Simulation summary

With ωB97M-V/SMD//B3LYP-D4, we obtain for hydrolytic cleavage of the silicon–oxygen bond of the SiO$_{2}$ model compound SiF$_{3}$-OSiH$_{3}$ by H$_{3}$O⁺ in aqueous acid (with 3 extra explicit water molecules and 1 M etchant, via an associative route) (remark: this method missed its lab check; probably too high, as the hydronium must stay beside the bond) an electronic energy of the pre-reaction complex with respect to the separated reactants of -22.3 kJ/mol, an electronic energy of the first transition structure (Si–O formation accompanied by H transfer) measured from the reactants at infinite separation of -12.9 kJ/mol, a relative electronic energy of the first intermediate (adduct, separated reactants = 0) of -25.3 kJ/mol, an electronic energy of TS2 (H transfer) relative to the separated reactants of -4.8 kJ/mol, an electronic energy of the addition intermediate Int2 relative to the separated-reactant asymptote of -20.8 kJ/mol and a ΔE$_{el}$ of the H-transfer transition state TS3 vs. separated reactants of -9.5 kJ/mol. With transition-state theory on ωB97M-V//r2SCAN+rVV10, we obtain for bis(tert-butylimido)bis(dimethylamido)molybdenum adsorbed on a full inhibitor layer of (dimethylamino)trimethylsilane (bound by SiMe3(NMe2) + H* → SiC3H9* + C2H7N; 2.8 per nm²) on a-SiO$_{2}$ with a surface OH coverage of 4.1 per nm² (1.45 nm² surface unit cell) (remark: not checked against measurements; one patch of a glass that a learned potential made; the slab has a lower form; with estimated vibrations) a log10(k$_{des}$/s⁻¹) for molecular desorption at 150 °C of 11.2 and a log10(k$_{des}$/s⁻¹) for molecular desorption at 250 °C of 12.8.